Crystal	Space group	Functional	E_f [eV atom⁻¹]
BaO6PbTi2	Pmm2	SevenNet-0 (machine-learned potential)	-2.74
Ni6ZnO8	P-1	PBE+U	-0.90